Compound, Symmetry, System, Theory, Remark, Result
Mo, No. 229, "ordered Hf-for-Mo substitution (1 per 16 Mo sites), neutral Mo15Hf cell of symmetry Pm-3m, in tension along [100], other stresses relaxed", RPBE, -, tensile Cauchy stress σ at a strain of 1% 3.31 GPa; tensile Cauchy stress σ at a strain of 2.5% 7.90 GPa; tensile Cauchy stress σ at a strain of 5% 14.7 GPa; tensile Cauchy stress σ at a strain of 7.5% 20.2 GPa; tensile Cauchy stress σ at a strain of 10% 24.1 GPa; tensile Cauchy stress σ at a strain of 11.2% 25.0 GPa
the aqueous equilibrium [Ta(C2O4)(OH)4]⁻ + C2H2O4 ⇌ [Ta(C2O4)2(OH)2(H2O)]⁻ + H2O, -, "ligand, in any protonation state: oxalate", ωB97M-V/C-PCM//B3LYP-D4 with no outer waters, "not checked against measurements, and ωB97M-V/SMD's mean absolute error on binding constants is 9.3 log units", log10 equilibrium constant (25 °C) 5.8
bare Ta(110), -, "Si atom (in SiH3; bonded to 3 H, and to 3 Ta of the surface) of the adsorbed product of the step SiH4 → SiH3* + H*, coverage 0.81 per nm²", RPBE ΔSCF on r2SCAN+rVV10 geometries, not checked against measurements; the product may have lower forms, work-function-corrected Si 2p3/2 binding energy shift vs. Si with 4 bonded H neighbours in SiH4 vapour (Φ of the adsorbate-free surface added) -2.95 eV
"bare Si(111), with adatoms and rest atoms (2×2)", -, "C atom (in C3H9Si; bonded to 3 H and Si; one of 3 alike) of reacted SiMe3Cl (split into C3H9Si (on Si) and Cl (on Si)), coverage 0.65 per nm²", r2SCAN+rVV10, the real surface's full reconstruction is left out; other products may be lower, r(C-H) 1.09 Å; r(C-Si) 1.87 Å; vertical offset Δz from the highest non-H atom of the pre-adsorption surface 2.0 Å
BAs, F-43m, "in compression along [111], other stresses relaxed", DFT-r2SCAN, -, σ_true (compression positive) at compressive strain ε = 0.8% 2.79 GPa; σ_true (compression positive) at compressive strain ε = 2% 7.16 GPa; σ_true (compression positive) at compressive strain ε = 4% 14.9 GPa; σ_true (compression positive) at compressive strain ε = 6% 23.2 GPa; σ_true (compression positive) at compressive strain ε = 8% 32.0 GPa; σ_true (compression positive) at compressive strain ε = 10% 41.2 GPa
tetragonal O3SrTi, -, "osmium-for-titanium substitution (Os(Ti)), charge +1, spin 3/2, about C1 symmetry, nucleus: O with 1 Os at 1.95 Å, 1 Ti at 2.00 Å and 2 Sr at 2.69 to 2.78 Å, 1.95 Å from the atom with the most spin", r2SCAN on HSE06 geometries, some of the distortion may be the host's own; in a test radical the isotropic part was over 25% off the all-electron value, "¹⁷O A_iso -4.93 MHz; axial component of the ¹⁷O hyperfine tensor, (A∥ − A_iso)/2 3.26 MHz"
gaseous WCl5(NHtBu)⁺, -, "doublet, cation of: (tert-butylamido)pentachlorotungsten", ωB97X-D3(BJ), the ion is at best metastable, ZPE 3.975 eV
an O vacancy with added 2 H near the interface of monoclinic HfO2(001) on amorphous SiO2, -, 2.0 Å into the amorphous SiO2 from interface 1, TASK, one site in one model; a metastable level in HSE06; the passivant doesn't stay bonded at the defect; the same calculation in HSE06 missed its lab check, height of the +4/+3 charge-state transition level above the valence band maximum of monoclinic HfO2 3.60 eV
the transition state of the gas-phase abstraction Co(EtCp)2 + OH → Co(cyclo[C(CH2CH2)CHCHCHCH])(EtCp) + H2O, -, triplet path, ωB97X-D3(BJ), -, imaginary frequency magnitude 987 1/cm; net charge of the first reactant fragment from Hirshfeld population analysis 0.12 e; excess of spin-up over spin-down electrons on the first reactant's atoms 1.38
substitutional Si on the Zr site in amorphous Zr41Si11N48, -, mean over sites, DFT-r2SCAN, not checked against measurements; a learned potential made the glass; sites were chosen for an easy hop of the host's atom, jump barrier into an adjacent zirconium vacancy 1.60 eV
"hydroxylated β-Ga2O3(010), with 5.8 terminal OH and 5.8 bridging OH per nm²", -, "O atom (in C4H10GaO3; bonded to C and O) of the adsorbed product of the step O-GaEt2* + O3 → O-GaEt(CH2CH2-OOOH)* (earlier: GaEt3 binds at O-H and loses Et as C2H6), coverage 0.73 per nm²", r2SCAN+rVV10, the product may have lower forms, r(O-C) 1.45 Å; internuclear distance of the oxygen-oxygen bond 1.46 Å; vertical offset Δz from the highest non-H atom of the pre-adsorption surface 0.5 Å
"aqueous reaction in which a water molecule, assisted by NH3, cleaves the Si-H bond of SiF3-H", -, "3 further explicit waters, etchant at 1 mol/L, associative path", r2SCAN-D4/SMD//B3LYP-D4, this method missed its lab check, "Gibbs free energy of association of the separated reactants into the reactant complex at 25 °C 31.2 kJ/mol; ΔG of the first intermediate (adduct) vs. separated reactants at 25 °C -46.6 kJ/mol; relative free energy of TS2 at 25 °C (Si-O bond formation, separated reactants taken as zero) -9.2 kJ/mol; second-intermediate free energy referenced to the free reactants (adduct, 25 °C) -13.1 kJ/mol; Gibbs energy of the third transition state relative to the separated reactants (Si-H breaks and 3 H transfers, 25 °C) 23.9 kJ/mol; relative Gibbs energy of the post-reaction complex (25 °C, separated reactants as zero) -132.8 kJ/mol"